{"compound": "CuTiF6 (copper titanium fluoride)", "space_group": "P-1", "method": "r²SCAN", "max. atomic moment [Bohr magnetons]": 0.80, "Js [T]": 0.00, "min(E_non-FM) − EFM [meV per magnetic atom]": -2}
{"compound": "C6 Cs2 Fe1 N6 Ni1", "space_group": "Fm-3m", "method": "r2SCAN+rVV10", "max. atomic moment [Bohr magnetons]": 1.68, "Js [T]": 0.09, "min(E_non-FM) − EFM [meV per magnetic atom]": 0.0}